Relaxed structures from a DFT study of these cases:
- an O vacancy with added NH near the interface of SiO2 on the polar faces of 4H-SiC
- an O vacancy near the interface of SiO2 on the polar faces of 4H-SiC

They can include metastable forms and reference structures, such as a clean host or a free molecule. Learned potentials proposed many of the starting structures, and made any amorphous part.

A periodic cell (C91H9NO62Si120, charge +1, net moment 1 μB), relaxed in HSE06:
283
Lattice="11.0972 0 0 -0.4268 11.089 0 -0.8096 0.6209 25.9901" pbc="T T T"
C 4.057 4.627 0.515
C 3.161 7.623 0.639
C 7.954 1.041 0.742
C 4.929 1.63 0.653
C 1.002 5.355 0.684
C 6.146 6.858 0.706
C 8.266 9.028 0.706
C 10.846 0.11 0.771
C 1.886 2.385 0.762
C 10.001 3.05 0.786
C 7.024 3.884 0.783
C 9.172 6.059 0.81
C 0.18 8.28 0.811
C 5.299 9.814 0.784
C 2.312 10.559 0.764
Si 2.796 5.858 1.218
Si 3.633 2.889 1.251
Si 5.738 5.127 1.309
Si 4.876 8.087 1.345
Si 7.026 10.322 1.284
Si 1.453 0.651 1.395
Si 6.589 2.17 1.365
Si 0.58 3.528 1.398
Si 8.72 4.315 1.403
Si 7.841 7.324 1.356
Si 1.89 8.819 1.36
Si 9.971 9.497 1.388
Si 4.03 11.04 1.371
Si 9.622 1.353 1.509
Si -0.259 6.591 1.456
C 2.756 5.845 3.137
C 6.59 2.15 3.242
C 3.618 2.897 3.166
C 5.725 5.111 3.2
C 7.873 7.317 3.233
C 4.876 8.073 3.221
C 1.902 8.806 3.238
C 7.031 10.313 3.195
C 4.031 11.035 3.244
C 1.466 0.67 3.265
C 9.598 1.389 3.335
C 0.618 3.626 3.251
C 8.731 4.356 3.265
C -0.223 6.569 3.291
C 9.996 9.521 3.262
Si 2.348 4.127 3.831
Si 4.454 6.345 3.839
Si 6.59 8.573 3.844
Si 6.167 0.427 3.871
Si 3.184 1.177 3.867
Si 0.205 1.891 3.924
Si 8.292 2.632 3.9
Si 5.308 3.386 3.854
Si 10.434 4.848 3.902
Si 7.433 5.595 3.863
Si 1.497 7.076 3.862
Si 9.575 7.807 3.897
Si 3.605 9.308 3.875
Si 0.614 10.026 3.89
Si 8.721 10.749 3.908
C 5.31 3.381 5.745
C 2.341 4.126 5.731
C 7.44 5.596 5.746
C 4.453 6.344 5.731
C 1.492 7.073 5.747
C 6.589 8.566 5.735
C 6.168 0.416 5.755
C 3.183 1.173 5.76
C 0.2 1.903 5.79
C 8.294 2.632 5.771
C 10.441 4.849 5.769
C 9.583 7.807 5.77
C 3.606 9.304 5.761
C 0.619 10.031 5.775
C 8.722 10.755 5.78
Si 1.481 0.67 6.407
Si 9.576 1.396 6.389
Si 6.583 2.137 6.384
Si 3.612 2.892 6.393
Si 0.639 3.631 6.387
Si 8.725 4.361 6.379
Si 5.728 5.111 6.367
Si 2.762 5.845 6.388
Si -0.217 6.579 6.377
Si 7.862 7.328 6.368
Si 4.884 8.069 6.378
Si 1.906 8.8 6.395
Si 10.009 9.532 6.405
Si 7.013 10.278 6.402
Si 4.036 11.026 6.397
C 8.73 4.359 8.248
C 5.725 5.114 8.243
C -0.212 6.583 8.245
C 7.861 7.335 8.236
C 1.478 0.673 8.29
C 9.577 1.393 8.255
C 6.58 2.128 8.259
C 3.612 2.888 8.284
C 0.645 3.631 8.256
C 2.759 5.843 8.278
C 4.886 8.066 8.265
C 1.906 8.799 8.278
C 10.01 9.537 8.281
C 7.013 10.282 8.286
C 4.034 11.023 8.286
Si 6.991 3.859 8.838
Si 9.162 6.117 8.827
Si 7.874 0.92 8.919
Si 4.882 1.654 8.944
Si 1.909 2.404 8.928
Si 10.04 3.107 8.851
Si 4.033 4.61 8.921
Si 1.052 5.348 8.914
Si 6.163 6.834 8.892
Si 3.188 7.568 8.919
Si 0.197 8.303 8.904
Si 8.295 9.048 8.906
Si 5.308 9.786 8.926
Si 2.331 10.525 8.918
Si -0.665 11.268 8.91
C 10.053 3.095 10.707
C 6.982 3.85 10.683
C 9.162 6.123 10.67
C 7.878 0.925 10.823
C 1.907 2.412 10.827
C 4.038 4.611 10.821
C 1.052 5.344 10.817
C 6.165 6.832 10.783
C 3.193 7.569 10.819
C 0.193 8.297 10.788
C 8.295 9.047 10.795
C 5.308 9.786 10.824
C 2.327 10.526 10.801
C -0.669 11.276 10.796
C 4.879 1.652 10.866
Si 8.732 4.356 11.092
Si 1.471 0.677 11.408
Si 5.771 5.095 11.389
Si -0.258 6.562 11.398
Si 7.882 7.301 11.388
Si 1.896 8.801 11.419
Si 10.013 9.544 11.395
Si 7.02 10.282 11.44
Si 9.587 1.428 11.455
Si 6.605 2.166 11.451
Si 3.6 2.903 11.502
Si 0.603 3.623 11.458
Si 2.764 5.845 11.455
Si 4.901 8.062 11.465
Si 4.021 11 11.481
C 8.739 4.339 12.813
C 1.475 0.679 13.262
C 5.818 5.082 13.266
C -0.285 6.532 13.294
C 7.901 7.269 13.28
C 1.878 8.797 13.29
C 10.016 9.559 13.261
C 7.02 10.281 13.325
C 9.582 1.454 13.426
C 6.62 2.179 13.379
C 0.563 3.627 13.408
C 2.784 5.86 13.356
C 4.919 8.056 13.403
C 4.019 10.981 13.4
C 3.582 2.923 13.459
Si 10.193 4.793 13.843
Si 7.638 5.437 13.789
Si 9.596 7.815 13.843
Si 8.356 2.882 13.871
Si 4.555 6.298 13.92
Si 1.42 7.072 13.893
Si 0.618 10.047 13.881
Si 8.729 10.776 13.926
Si 6.169 0.431 13.963
Si 3.161 1.149 13.959
Si 0.224 1.874 13.991
Si 5.348 3.416 13.958
Si 2.245 4.197 14.041
Si 6.665 8.527 13.958
Si 3.555 9.215 14.031
C 8.719 4.407 15.129
H 1.261 7.143 15.34
O 4.792 6.161 15.548
O 9.54 7.945 15.472
O 0.671 10.215 15.524
O 6.062 0.445 15.579
O 2.952 1.03 15.588
O 0.425 1.657 15.65
O 5.511 3.629 15.587
O 6.994 8.564 15.587
O 3.325 8.938 15.648
O 8.737 10.515 15.555
O 1.991 4.484 15.658
Si 8.49 9.005 16.12
Si 1.528 0.545 16.211
H 8.702 4.448 16.214
Si 5.184 4.913 16.514
Si 6.219 0.751 17.141
H 10.399 1.758 17.088
Si 2.401 5.137 17.09
O 2.44 6.751 17.088
Si 3.073 8.246 17.107
O 7.451 1.776 17.321
O 3.879 4.571 17.403
O 4.889 1.468 17.743
O 6.268 5.275 17.651
O 8.753 8.952 17.689
O 4.528 8.19 17.794
O 1.222 11.497 17.813
O 6.062 10.411 17.864
O 10.021 1.555 17.953
O 2.076 9.097 18.058
O 1.513 4.595 18.334
Si 8.606 2.161 18.378
O 8.714 3.782 18.51
Si 5.573 9.072 18.635
O 8.947 6.486 18.707
Si 8.386 7.992 18.927
Si 1.478 10.323 18.925
O 6.777 8.076 19.041
Si 4.556 2.219 19.14
Si 5.87 5.042 19.243
O 2.992 2.602 19.282
O 5.475 3.49 19.423
Si 8.685 5.079 19.476
Si 1.892 3.708 19.644
H 4.823 5.942 19.716
O 0.071 10.026 19.654
O 8.173 1.469 19.778
O 4.863 9.555 19.99
O 7.214 5.234 20.129
O 0.536 3.018 20.2
O 2.509 10.661 20.151
O 4.963 1.164 20.286
O 9.049 8.595 20.26
O 9.776 4.859 20.647
Si 4.056 10.766 20.658
Si 10.087 9.699 20.8
O 2.448 4.648 20.886
Si 8.671 1.168 21.273
Si -0.525 3.603 21.28
O 9.246 10.981 21.312
O 9.541 2.463 21.739
O 1.08 6.705 21.766
O -0.24 9.022 22.067
O 7.352 0.94 22.209
Si 1.655 5.24 22.16
O 4.511 10.681 22.216
O 0.395 4.239 22.492
Si 0.203 7.649 22.741
Si 5.62 11.526 23.05
O 9.981 6.781 23.199
O 2.462 5.459 23.57
O 5.225 1.566 23.84
O 8.792 4.445 24.108
O 1.126 7.893 24.064
O 4.116 3.696 24.235
O 9.748 2.032 24.336
O 5.06 5.997 24.308
O 3.917 8.177 24.282
O 6.67 8.24 24.304
O 2.355 10.104 24.34
O 6.157 10.648 24.288
O -0.008 11.255 24.345
O 2.625 1.579 24.381
Si 9.515 5.87 24.426
O 8.706 10.372 24.356
Si 3.682 5.165 24.62
Si 4.081 2.196 24.755
H 0.767 5.388 24.796
Si 5.304 7.517 24.83
Si 2.426 8.558 24.778
Si 7.303 9.676 24.841
Si 1.491 11.321 24.912
Si 9.624 11.624 24.899
Si 8.768 3.101 25.059
N -0.051 5.659 25.339
O 7.428 2.135 25.354
O 8.567 6.762 25.369
H 1.002 2.978 25.659
H 6.242 4.492 25.679
H -0.65 8.858 25.708
H 4.464 10.447 25.682

A periodic cell (C91H9NO62Si120), relaxed in HSE06:
283
Lattice="11.0972 0 0 -0.4268 11.089 0 -0.8096 0.6209 25.9901" pbc="T T T"
C 4.05 4.636 0.516
C 3.162 7.625 0.638
C 7.958 1.046 0.744
C 4.932 1.635 0.658
C 0.989 5.3 0.745
C 6.151 6.863 0.71
C 8.269 9.033 0.71
C 10.846 0.116 0.78
C 1.882 2.38 0.777
C 10.005 3.054 0.801
C 7.026 3.892 0.79
C 9.188 6.067 0.807
C 0.18 8.291 0.813
C 5.301 9.818 0.791
C 2.313 10.563 0.772
Si 3.622 2.896 1.247
Si 2.746 5.859 1.206
Si 5.731 5.131 1.305
Si 4.872 8.087 1.341
Si 7.03 10.328 1.282
Si 1.454 0.663 1.397
Si 6.594 2.176 1.364
Si 0.602 3.588 1.393
Si 8.735 4.321 1.399
Si -0.215 6.578 1.437
Si 7.855 7.32 1.352
Si 1.89 8.821 1.354
Si 9.979 9.5 1.385
Si 4.03 11.044 1.372
Si 9.628 1.369 1.509
C 2.754 5.843 3.144
C 6.591 2.151 3.246
C 3.618 2.897 3.171
C 5.725 5.111 3.203
C 7.874 7.317 3.235
C 4.875 8.071 3.223
C 1.903 8.804 3.24
C 7.031 10.312 3.198
C 4.032 11.035 3.249
C 1.465 0.665 3.273
C 9.599 1.386 3.342
C 0.615 3.601 3.276
C 8.733 4.357 3.27
C -0.221 6.568 3.292
C 9.997 9.519 3.266
Si 5.306 3.386 3.849
Si 2.336 4.122 3.829
Si 4.448 6.341 3.834
Si 6.59 8.57 3.838
Si 6.168 0.428 3.867
Si 3.182 1.177 3.863
Si 0.207 1.893 3.93
Si 8.296 2.632 3.896
Si 10.445 4.84 3.896
Si 7.436 5.594 3.858
Si 1.495 7.07 3.858
Si 9.581 7.8 3.889
Si 3.604 9.306 3.87
Si 0.616 10.024 3.887
Si 8.723 10.749 3.904
C 5.31 3.38 5.747
C 2.342 4.123 5.738
C 7.44 5.594 5.748
C 4.453 6.343 5.734
C 6.588 8.564 5.736
C 6.168 0.415 5.757
C 3.182 1.171 5.764
C 0.198 1.893 5.802
C 8.295 2.63 5.774
C 10.441 4.847 5.774
C 1.492 7.072 5.751
C 9.583 7.805 5.771
C 3.606 9.303 5.763
C 0.619 10.027 5.779
C 8.722 10.752 5.782
Si 1.48 0.666 6.406
Si 9.576 1.393 6.388
Si 6.583 2.136 6.379
Si 3.611 2.891 6.389
Si 0.638 3.626 6.382
Si 8.726 4.36 6.374
Si 5.728 5.11 6.362
Si 2.761 5.842 6.384
Si -0.218 6.576 6.372
Si 7.863 7.326 6.362
Si 4.883 8.066 6.372
Si 1.906 8.796 6.391
Si 10.008 9.529 6.4
Si 7.013 10.276 6.397
Si 4.035 11.025 6.392
C 5.725 5.112 8.244
C -0.213 6.582 8.246
C 7.86 7.333 8.236
C 1.478 0.669 8.294
C 9.575 1.39 8.258
C 6.579 2.126 8.26
C 3.612 2.885 8.286
C 0.644 3.628 8.259
C 8.729 4.357 8.25
C 2.758 5.841 8.28
C 4.885 8.064 8.266
C 1.906 8.797 8.28
C 10.01 9.534 8.282
C 7.012 10.279 8.287
C 4.033 11.021 8.287
Si 10.039 3.105 8.848
Si 6.99 3.857 8.835
Si 9.161 6.115 8.823
Si 7.873 0.918 8.916
Si 4.881 1.651 8.94
Si 1.909 2.401 8.925
Si 4.032 4.608 8.917
Si 1.051 5.346 8.91
Si 6.163 6.831 8.887
Si 3.188 7.565 8.916
Si 0.197 8.3 8.9
Si 8.295 9.046 8.902
Si 5.307 9.784 8.921
Si 2.331 10.522 8.916
Si -0.666 11.266 8.908
C 10.052 3.093 10.707
C 6.981 3.847 10.683
C 9.161 6.121 10.67
C 7.876 0.922 10.824
C 1.906 2.409 10.828
C 4.037 4.609 10.822
C 1.05 5.342 10.818
C 6.164 6.83 10.782
C 3.192 7.567 10.819
C 0.193 8.294 10.789
C 8.294 9.045 10.795
C 5.307 9.784 10.824
C 2.326 10.524 10.802
C -0.67 11.274 10.797
C 4.878 1.65 10.867
Si 8.731 4.354 11.088
Si 1.47 0.675 11.405
Si 6.604 2.164 11.449
Si 5.77 5.092 11.386
Si -0.259 6.56 11.394
Si 7.881 7.298 11.384
Si 1.895 8.799 11.416
Si 10.012 9.542 11.392
Si 7.018 10.28 11.437
Si 9.585 1.425 11.451
Si 3.599 2.901 11.498
Si 0.602 3.621 11.455
Si 2.763 5.843 11.451
Si 4.9 8.06 11.461
Si 4.02 10.998 11.479
C 8.738 4.337 12.811
C 1.474 0.677 13.262
C 5.816 5.08 13.264
C -0.287 6.53 13.293
C 7.899 7.267 13.278
C 1.876 8.795 13.29
C 10.015 9.556 13.26
C 7.018 10.279 13.324
C 9.581 1.452 13.426
C 6.619 2.177 13.379
C 0.562 3.625 13.406
C 2.783 5.858 13.354
C 4.918 8.054 13.402
C 4.018 10.979 13.4
C 3.58 2.921 13.459
Si 10.191 4.791 13.84
Si 7.637 5.435 13.787
Si 9.594 7.812 13.84
Si 8.354 2.88 13.869
Si 4.554 6.297 13.916
Si 1.419 7.07 13.89
Si 0.616 10.044 13.879
Si 8.728 10.774 13.924
Si 6.168 0.428 13.962
Si 3.159 1.146 13.958
Si 0.222 1.872 13.989
Si 5.347 3.414 13.956
Si 2.244 4.196 14.037
Si 6.663 8.525 13.955
Si 3.553 9.213 14.03
C 8.718 4.405 15.127
H 1.26 7.14 15.337
O 4.79 6.161 15.545
O 9.538 7.942 15.47
O 0.668 10.212 15.524
O 6.062 0.442 15.578
O 2.95 1.027 15.587
O 0.424 1.655 15.649
O 5.509 3.629 15.586
O 6.991 8.56 15.585
O 3.323 8.938 15.647
O 8.734 10.511 15.554
O 1.989 4.484 15.654
Si 8.486 9.001 16.118
Si 1.526 0.542 16.212
H 8.701 4.446 16.212
Si 5.181 4.913 16.512
Si 6.216 0.75 17.14
H 10.394 1.762 17.086
Si 2.397 5.136 17.087
O 2.437 6.75 17.084
Si 3.07 8.246 17.106
O 7.448 1.773 17.32
O 3.875 4.572 17.399
O 6.265 5.277 17.647
O 4.884 1.467 17.737
O 8.747 8.946 17.685
O 4.524 8.189 17.793
O 1.22 11.493 17.812
O 10.015 1.552 17.948
O 6.057 10.408 17.862
O 2.072 9.096 18.057
O 1.506 4.592 18.324
Si 8.602 2.16 18.38
O 8.707 3.782 18.5
Si 5.568 9.071 18.637
O 8.941 6.482 18.703
Si 8.382 7.989 18.928
Si 1.473 10.321 18.93
O 6.772 8.073 19.036
Si 4.55 2.218 19.135
Si 5.871 5.038 19.241
O 2.989 2.607 19.271
O 5.476 3.487 19.411
Si 8.687 5.075 19.476
Si 1.887 3.712 19.642
O 0.064 10.023 19.65
H 4.823 5.937 19.714
O 8.169 1.47 19.778
O 4.857 9.555 19.989
O 7.214 5.23 20.125
O 0.534 3.013 20.189
O 2.507 10.66 20.151
O 4.956 1.163 20.277
O 9.042 8.596 20.254
O 9.782 4.851 20.635
Si 4.054 10.767 20.665
Si 10.085 9.693 20.807
O 2.444 4.66 20.869
Si 8.669 1.167 21.277
Si -0.518 3.6 21.283
O 9.24 10.979 21.302
O 9.545 2.46 21.731
O 1.062 6.702 21.762
O -0.244 9.016 22.062
O 7.347 0.941 22.203
Si 1.658 5.249 22.158
O 4.515 10.686 22.216
O 0.411 4.228 22.479
Si 0.179 7.634 22.754
Si 5.621 11.533 23.062
O 9.947 6.782 23.176
O 2.497 5.472 23.536
O 5.219 1.573 23.836
O 1.136 7.918 24.038
O 8.758 4.46 24.103
O 4.118 3.702 24.241
O 9.746 2.045 24.34
O 5.062 6.003 24.313
O 3.92 8.187 24.285
O 6.667 8.253 24.303
O 2.363 10.117 24.35
O 6.161 10.656 24.294
O 2.627 1.585 24.384
O 8.705 10.389 24.357
O -0.008 11.267 24.352
Si 9.566 5.863 24.454
Si 3.681 5.173 24.625
Si 4.08 2.204 24.764
H 0.743 5.366 24.79
Si 5.307 7.523 24.835
Si 2.424 8.565 24.778
Si 7.309 9.682 24.848
Si 1.491 11.329 24.922
Si 9.624 11.642 24.909
Si 8.777 3.133 25.065
N -0.078 5.617 25.315
O 7.435 2.143 25.359
O 8.561 6.758 25.366
H 0.987 2.99 25.674
H 6.249 4.499 25.686
H -0.649 8.868 25.709
H 4.462 10.45 25.689

A periodic cell (C91H9NO62Si120, charge -1, net moment 1 μB), relaxed in HSE06:
283
Lattice="11.0972 0 0 -0.4268 11.089 0 -0.8096 0.6209 25.9901" pbc="T T T"
C 4.051 4.655 0.535
C 4.929 1.64 0.664
C 1.908 2.372 0.67
C 9.919 3.053 0.713
Si 0.584 3.695 0.68
C 6.144 6.873 0.729
C 3.16 7.645 0.676
C 8.258 9.046 0.727
C 10.83 0.145 0.775
C 7.922 1.035 0.788
C 7.012 3.903 0.82
C 9.203 6.058 0.796
C 0.167 8.318 0.834
C 5.291 9.827 0.804
C 2.298 10.577 0.77
C 1.061 5.408 1.044
Si 3.607 2.913 1.247
Si 5.727 5.141 1.33
Si 2.782 5.889 1.279
Si 7.863 7.321 1.349
Si 7.015 10.334 1.313
Si 1.441 0.705 1.386
Si 6.578 2.187 1.397
Si 8.732 4.327 1.406
Si 4.868 8.102 1.362
Si 1.878 8.84 1.374
Si 9.971 9.53 1.396
Si 4.017 11.056 1.377
Si 9.619 1.405 1.499
Si -0.222 6.605 1.476
C 3.611 2.918 3.169
C 5.727 5.133 3.227
C 2.791 5.876 3.208
C 7.877 7.334 3.24
C 4.879 8.093 3.245
C 7.026 10.328 3.22
C 1.459 0.696 3.265
C 9.595 1.418 3.336
C 6.58 2.172 3.273
C 0.616 3.637 3.281
C 8.735 4.374 3.276
C -0.24 6.61 3.333
C 1.898 8.829 3.258
C 9.99 9.55 3.276
C 4.025 11.054 3.256
Si 2.296 4.138 3.809
Si 6.593 8.587 3.848
Si 6.161 0.447 3.877
Si 3.171 1.204 3.858
Si 0.214 1.968 3.897
Si 8.297 2.657 3.899
Si 5.294 3.408 3.86
Si 10.474 4.84 3.877
Si 7.446 5.607 3.864
Si 4.462 6.364 3.872
Si 1.493 7.088 3.872
Si 9.577 7.829 3.908
Si 3.601 9.326 3.88
Si 0.611 10.058 3.887
Si 8.725 10.785 3.905
C 2.351 4.145 5.748
C 6.591 8.583 5.75
C 6.165 0.434 5.769
C 3.18 1.192 5.767
C 0.196 1.908 5.799
C 8.295 2.651 5.783
C 5.309 3.4 5.761
C 10.436 4.874 5.782
C 7.443 5.614 5.76
C 4.465 6.367 5.766
C 1.493 7.092 5.769
C 9.577 7.834 5.791
C 3.606 9.322 5.776
C 0.619 10.049 5.785
C 8.72 10.777 5.789
Si 1.473 0.691 6.402
Si 9.584 1.416 6.386
Si 6.585 2.157 6.381
Si 3.606 2.915 6.391
Si 0.639 3.646 6.363
Si 8.734 4.382 6.375
Si 5.734 5.129 6.374
Si 2.764 5.857 6.388
Si -0.221 6.594 6.373
Si 7.864 7.345 6.371
Si 4.887 8.088 6.385
Si 1.904 8.816 6.395
Si 10.007 9.555 6.403
Si 7.015 10.297 6.399
Si 4.031 11.047 6.395
C 7.861 7.349 8.249
C 1.48 0.687 8.3
C 9.577 1.408 8.265
C 6.581 2.142 8.268
C 3.615 2.9 8.296
C 0.646 3.644 8.259
C 8.731 4.373 8.261
C 5.729 5.127 8.258
C 2.761 5.859 8.292
C -0.212 6.6 8.256
C 4.888 8.084 8.281
C 1.907 8.816 8.289
C 10.012 9.555 8.292
C 7.015 10.297 8.295
C 4.034 11.038 8.296
Si 10.044 3.122 8.848
Si 6.995 3.872 8.84
Si 9.165 6.13 8.827
Si 7.877 0.935 8.917
Si 4.883 1.669 8.942
Si 1.909 2.419 8.923
Si 4.034 4.623 8.92
Si 1.053 5.36 8.909
Si 6.165 6.847 8.894
Si 3.189 7.583 8.919
Si 0.199 8.317 8.903
Si 8.298 9.062 8.905
Si 5.309 9.803 8.926
Si 2.331 10.541 8.918
Si -0.663 11.285 8.909
C 10.056 3.105 10.713
C 6.986 3.859 10.693
C 9.164 6.133 10.678
C 7.881 0.935 10.831
C 1.91 2.422 10.835
C 4.041 4.621 10.83
C 1.054 5.354 10.823
C 6.167 6.843 10.792
C 3.195 7.582 10.827
C 0.196 8.309 10.796
C 8.298 9.058 10.801
C 5.311 9.799 10.832
C 2.329 10.538 10.81
C -0.666 11.288 10.805
C 4.883 1.663 10.874
Si 8.736 4.365 11.091
Si 1.474 0.689 11.409
Si 5.774 5.104 11.388
Si -0.255 6.573 11.394
Si 7.885 7.311 11.386
Si 1.899 8.812 11.419
Si 10.016 9.555 11.395
Si 7.024 10.292 11.439
Si 9.59 1.438 11.454
Si 6.608 2.176 11.451
Si 3.603 2.912 11.499
Si 0.606 3.633 11.456
Si 2.767 5.856 11.451
Si 4.903 8.073 11.464
Si 4.023 11.011 11.48
C 8.743 4.346 12.816
C 1.479 0.686 13.27
C 5.822 5.089 13.27
C -0.281 6.539 13.296
C 7.905 7.276 13.283
C 1.882 8.805 13.295
C 10.019 9.566 13.266
C 7.025 10.287 13.328
C 9.586 1.461 13.437
C 6.625 2.185 13.386
C 0.567 3.634 13.413
C 2.789 5.868 13.357
C 4.923 8.065 13.407
C 4.021 10.989 13.405
C 3.586 2.928 13.465
Si 10.198 4.8 13.843
Si 7.643 5.444 13.789
Si 9.601 7.821 13.841
Si 8.36 2.89 13.874
Si 4.561 6.307 13.918
Si 1.424 7.079 13.891
Si 0.621 10.053 13.882
Si 8.733 10.781 13.931
Si 6.174 0.434 13.959
Si 3.163 1.154 13.967
Si 0.229 1.88 13.996
Si 5.353 3.422 13.959
Si 2.253 4.203 14.032
Si 6.669 8.533 13.957
Si 3.56 9.224 14.032
C 8.724 4.416 15.132
H 1.263 7.149 15.338
O 4.804 6.172 15.548
O 9.547 7.945 15.472
O 0.671 10.213 15.529
O 6.069 0.423 15.575
O 2.952 1.027 15.599
O 5.517 3.635 15.591
O 2.01 4.487 15.649
O 6.999 8.561 15.589
O 8.739 10.512 15.563
O 0.432 1.658 15.66
O 3.334 8.952 15.653
Si 8.494 9 16.122
Si 1.528 0.539 16.223
H 8.707 4.455 16.217
Si 5.198 4.924 16.512
Si 6.235 0.721 17.134
H 10.408 1.749 17.079
Si 2.415 5.145 17.076
O 2.447 6.757 17.074
Si 3.085 8.249 17.106
O 7.463 1.748 17.309
O 3.894 4.59 17.402
O 6.286 5.281 17.647
O 4.904 1.429 17.736
O 8.76 8.928 17.69
O 4.54 8.177 17.791
O 1.21 11.47 17.826
O 10.026 1.515 17.934
O 6.089 10.382 17.853
O 2.09 9.088 18.068
O 1.518 4.592 18.298
Si 8.616 2.119 18.375
O 8.714 3.742 18.494
Si 5.589 9.052 18.635
O 8.954 6.447 18.68
Si 8.4 7.954 18.923
Si 1.48 10.303 18.948
O 6.789 8.05 19.038
Si 4.578 2.198 19.126
O 3.022 2.602 19.23
Si 5.898 5.02 19.239
O 5.514 3.463 19.384
Si 8.711 5.04 19.463
Si 1.916 3.703 19.605
H 4.849 5.908 19.727
O 0.094 9.973 19.7
O 8.185 1.407 19.762
O 4.873 9.549 19.978
O 0.566 2.969 20.104
O 7.243 5.206 20.121
O 2.525 10.656 20.153
O 4.972 1.154 20.281
O 9.072 8.534 20.254
O 9.818 4.804 20.605
Si 4.071 10.756 20.667
O 2.476 4.659 20.819
Si -0.996 9.624 20.845
Si -0.471 3.538 21.22
Si 8.689 1.115 21.267
O 9.241 10.911 21.31
O 9.595 2.401 21.672
O 1.043 6.652 21.775
Si 1.687 5.207 22.133
O -0.269 8.931 22.117
O 7.36 0.915 22.185
O 4.532 10.661 22.213
O 0.485 4.132 22.389
Si 0.143 7.532 22.804
Si 5.631 11.525 23.057
O 9.917 6.664 23.189
O 2.516 5.437 23.508
O 5.221 1.586 23.782
O 8.356 4.408 24.04
O 1.09 7.772 24.112
O 9.532 1.999 24.289
O 4.114 3.696 24.267
O 5.045 6.01 24.322
O 3.882 8.186 24.314
O 6.653 8.245 24.333
O 2.214 10.038 24.32
O 6.162 10.652 24.29
O -0.04 11.384 24.34
O 2.684 1.516 24.358
Si 9.425 5.649 24.37
O 8.71 10.356 24.373
H 0.563 5.122 24.582
Si 3.672 5.17 24.642
Si 4.104 2.189 24.767
Si 2.368 8.512 24.813
Si 5.28 7.525 24.86
Si 7.303 9.677 24.868
Si 1.46 11.318 24.919
Si 9.574 11.665 24.906
Si 8.565 3.099 25.011
N -0.32 4.808 24.951
O 7.263 2.108 25.384
O 8.627 6.687 25.361
H 1.217 2.806 25.584
H 6.227 4.512 25.716
H -0.666 8.875 25.732
H 4.459 10.449 25.701
